Crystal; Space group; Method; Result
Rb5Nb2S4Br9; Immm; r²SCAN+rVV10; "avg. Bader vol. (Rb) 28.4 Å³; avg. Bader vol. (Nb) 12.4 Å³; avg. Bader vol. (S) 24.8 Å³; avg. Bader vol. (Br) 38.3 Å³"
Ca5PdGa2; I4/mcm; r2SCAN meta-GGA; "avg. Bader vol. (Ca) 17.3 Å³; avg. Bader vol. (Pd) 55.6 Å³; avg. Bader vol. (Ga) 40.9 Å³"
K3La3SnS8; R-3m; r²SCAN+rVV10; "avg. Bader vol. (K) 21.7 Å³; avg. Bader vol. (La) 21.6 Å³; avg. Bader vol. (Sn) 15.4 Å³; avg. Bader vol. (S) 34.9 Å³"
Sr3Ga2Sn4; C2/m; r2SCAN meta-GGA; "avg. Bader vol. (Sr) 21.5 Å³; avg. Bader vol. (Ga) 23.3 Å³; avg. Bader vol. (Sn) 38.9 Å³"
Rb3K4O2I3; Immm; r²SCAN+rVV10; "avg. Bader vol. (Rb) 27.8 Å³; avg. Bader vol. (K) 23.2 Å³; avg. Bader vol. (O) 21.2 Å³; avg. Bader vol. (I) 61.3 Å³"
BaPdZn2; R3m; r2SCAN meta-GGA; "avg. Bader vol. (Ba) 31.0 Å³; avg. Bader vol. (Pd) 25.8 Å³; avg. Bader vol. (Zn) 20.2 Å³"
Y2MnHfO6; P21/c; r²SCAN+U; "avg. Bader vol. (Y) 12.5 Å³; avg. Bader vol. (Mn) 9.8 Å³; avg. Bader vol. (Hf) 9.7 Å³; avg. Bader vol. (O) 13.6 Å³"
Ba3PaO6; R-3; r2SCAN meta-GGA; "avg. Bader vol. (Ba) 26.7 Å³; avg. Bader vol. (Pa) 15.8 Å³; avg. Bader vol. (O) 18.3 Å³"